Calculated properties

- overall reaction MoOCl₄(g) + (1/2) CH₃CH(CH₃)OH(g) = Mo(s) + (3/2) CO(g) + 4 HCl(g): optB88-vdW//rev-vdW-DF2 (remark: this method missed its lab check, putting depositions too far uphill) electronic reaction energy 4.04 eV, reaction free energy with each gas at 1 bar (200 °C) 0.89 eV, reaction free energy with each gas at 1 bar (300 °C) 0.34 eV, reaction free energy with each gas at 1 bar (400 °C) -0.22 eV
- the reaction Ir(CH2CHCH2)3(g) + 9 O2(g) → Ir(s) + 9 CO2(g) + 15/2 H2(g): optB88-vdW//rev-vdW-DF2 (remark: this method missed its lab check, putting depositions too far uphill) electronic reaction energy -36.77 eV, reaction free energy with each gas at 1 bar (200 °C) -41.29 eV, reaction free energy with each gas at 1 bar (300 °C) -42.01 eV, reaction free energy with each gas at 1 bar (400 °C) -42.75 eV
- the reaction Rh(acac)(CO)2(g) → Rh(s) + CH2CO(g) + C2H2(g) + 3 CO(g) + 3/2 H2(g), acac: acetylacetonate: r2SCAN+rVV10//rev-vdW-DF2 (remark: this method missed its lab check, putting depositions too far uphill) electronic reaction energy 7.43 eV, reaction free energy with each gas at 1 bar (200 °C) 2.88 eV, reaction free energy with each gas at 1 bar (300 °C) 2.07 eV, reaction free energy with each gas at 1 bar (400 °C) 1.27 eV
- the reaction Ni(tmeda)Cl2(g) + 2 SiH3CH3(g) → NiSi2(s) + tmeda(g) + C2H2(g) + 4 H2(g) + 2 HCl(g), tmeda: tetramethylethylenediamine: r2SCAN+rVV10//rev-vdW-DF2 (remark: this method missed its lab check, putting depositions too far uphill) electronic reaction energy 4.37 eV, reaction free energy with each gas at 1 bar (200 °C) 0.74 eV, reaction free energy with each gas at 1 bar (300 °C) 0.12 eV, reaction free energy with each gas at 1 bar (400 °C) -0.52 eV
- reaction Ru(dmbd)(CO)3(g) → Ru(s) + dmbd(g) + 3 CO(g), dmbd: 2,3-dimethylbutadiene: RPBE//rev-vdW-DF2 (remark: this method missed its lab check, putting depositions too far uphill) electronic reaction energy 2.47 eV, reaction free energy with each gas at 1 bar (200 °C) 0.16 eV, reaction free energy with each gas at 1 bar (300 °C) -0.28 eV, reaction free energy with each gas at 1 bar (400 °C) -0.71 eV
- reaction Co(tmeda)Cl2(g) + Si3H8(g) → CoSi2(s) + tmeda(g) + SiCl2(g) + 4 H2(g), tmeda: tetramethylethylenediamine: r2SCAN+rVV10//rev-vdW-DF2 (remark: this method missed its lab check, putting depositions too far uphill) electronic reaction energy -0.25 eV, reaction free energy with each gas at 1 bar (200 °C) -2.61 eV, reaction free energy with each gas at 1 bar (300 °C) -3.04 eV, reaction free energy with each gas at 1 bar (400 °C) -3.47 eV
- the reaction Mo((CH3)3CN)2(N(CH3)2)2(g) + 4 SiH3Cl(g) → MoSi2(s) + 2 CH3C(CH2)CH3(g) + 2 CH3NCH2(g) + 2 SiCl2(g) + 8 H2(g) + N2(g): r2SCAN+rVV10//rev-vdW-DF2 (remark: this method missed its lab check, putting depositions too far uphill) electronic reaction energy 5.86 eV, reaction free energy with each gas at 1 bar (200 °C) -1.53 eV, reaction free energy with each gas at 1 bar (300 °C) -2.85 eV, reaction free energy with each gas at 1 bar (400 °C) -4.18 eV